compound, case, theory, remark, result
the gas-phase reaction Bi(NHtBu)3 → Bi(NH2)(NHtBu)2 + Me2C=CH2, -, ωB97M-V//PBE0-D3(BJ), not checked against measurements, 298 K reaction enthalpy 67.0 kJ/mol; Gibbs energy change on reaction at 298 K and 1 bar 8 kJ/mol; Gibbs energy change on reaction at 500 K and 1 bar -35 kJ/mol; Gibbs energy change on reaction at 700 K and 1 bar -78 kJ/mol
gas-phase reaction MoCl4(PMe3)2 + H2 → MoHCl3(PMe3)2 + HCl, -, PBE0-D3(BJ), not checked against measurements, 298 K reaction enthalpy 80.7 kJ/mol; ΔS_rxn at 298 K and 1 bar 19 J/(mol K)
gas-phase reaction CH3CHCHN(CH3)CH3 → HN(CH3)2 + CH3CCH, -, RPBE//PBE0-D3(BJ), not checked against measurements, ΔH_r(T = 298 K) 121.7 kJ/mol
gas-phase reaction Ge(OtBu)4 + NH3 → Ge(NH2)(OtBu)3 + tBuOH, -, ωB97M(2)//PBE0-D3(BJ), not checked against measurements, 298 K reaction enthalpy 36.2 kJ/mol
the gas-phase reaction Ge(NiPr2)4 → Ge(NHiPr)(NiPr2)3 + propene, -, PBE0-D3(BJ), not checked against measurements, 298 K reaction enthalpy 20.5 kJ/mol; ΔS_rxn at 298 K and 1 bar 229 J/(mol K)
homogeneous gas reaction in which AlCl3 and AlH3 swap ligands to yield AlHCl2 and AlH2Cl, -, CCSD(T)//ωB97X-D3(BJ), not checked against measurements, ΔH_r(T = 298 K) -17.4 kJ/mol
gas-phase reaction SiMe3(NC4H8) + H2O → SiMe3(OH) + pyrrolidine, NC4H8: pyrrolidino, r²SCAN-D4//PBE0-D3(BJ), not checked against measurements, 298 K reaction enthalpy -41.7 kJ/mol
gas-phase reaction PH2Cl → PH + HCl, -, ωB97M(2)//PBE0-D3(BJ), not checked against measurements, 298 K reaction enthalpy 218.0 kJ/mol
gas-phase reaction GeH3(NEtMe) → GeH2 + HNEtMe, -, PBE0-D3(BJ), not checked against measurements, 298 K reaction enthalpy 149.5 kJ/mol; ΔS_rxn at 298 K and 1 bar 158 J/(mol K)
gas-phase reaction WH6 + H2O → WH5(OH) + H2, -, ωB97M-V//PBE0-D3(BJ), not checked against measurements, 298 K reaction enthalpy -144.1 kJ/mol; Gibbs energy change on reaction at 298 K and 1 bar -138 kJ/mol; Gibbs energy change on reaction at 500 K and 1 bar -134 kJ/mol; Gibbs energy change on reaction at 700 K and 1 bar -132 kJ/mol
gas-phase ligand exchange MoH2Cp2 + AlI3 → MoHCp2I + AlHI2, -, PBE0-D3(BJ)//ωB97X-D3(BJ), not checked against measurements, ΔH_r(T = 298 K) 52.1 kJ/mol
the gas-phase reaction As(OiPr)3 + NH3 → As(NH2)(OiPr)2 + iPrOH, -, ωB97M(2)//PBE0-D3(BJ), not checked against measurements, 298 K reaction enthalpy 34.4 kJ/mol
gas-phase reaction As(OtBu)3 → As(OH)(OtBu)2 + Me2C=CH2, -, PBE0-D3(BJ), not checked against measurements, 298 K reaction enthalpy 59.4 kJ/mol; ΔS_rxn at 298 K and 1 bar 198 J/(mol K)
gas-phase reaction BH2(OtBu) → BH + tBuOH, -, ωB97M-V//PBE0-D3(BJ), not checked against measurements, 298 K reaction enthalpy 494.2 kJ/mol; Gibbs energy change on reaction at 298 K and 1 bar 450 kJ/mol; Gibbs energy change on reaction at 500 K and 1 bar 419 kJ/mol; Gibbs energy change on reaction at 700 K and 1 bar 388 kJ/mol
gas-phase reaction Nb((CH3)3CN)(N(CH3)2)3 → Nb(CH3C(CH3)N)(N(CH3)2)3 + CH3, -, ωB97M(2)//PBE0-D3(BJ), not checked against measurements, ΔH_r(T = 298 K) 302.1 kJ/mol
gas-phase reaction Hf(N(CH3)2)3Cp → Hf(N(CH3)2)2Cp + N(CH3)2, -, ωB97M(2)//PBE0-D3(BJ), not checked against measurements, ΔH_r(T = 298 K) 383.1 kJ/mol